DFT results

Crystal, Space group, Method, Density of electronic states g(E) within roughly 0.2 eV on either side of the Fermi level [states/eV per atom], Polycrystalline shear modulus in the Voigt-Reuss-Hill approximation [GPa], Young's modulus E in the Hill approximation [GPa], Single-crystal elastic constant C11 [GPa], Single-crystal elastic constant C12 [GPa], Single-crystal elastic constant C13 [GPa]
BaCaZn2Si2, P-3m1, hybrid DFT (HSE06), 0.122, 41.50, 97.97, 132.9, 20.69, 27.42